DFT results

Crystal; Space group; Case; Theory; Remark; Result
Cu2ZnSnSe4; I-42m; Ge substituting for Se, 1 in 16; SG4; doubtful: it includes the strain energy of another functional's geometry; energy of substitution 1.87 eV
Ti₇BiGa₄N₄; P-3m1; two widely spaced dopants; HSE12s; doubtful: it includes the strain energy of another functional's geometry; defect pairing energy (negative when pairing is favourable) 0.115 eV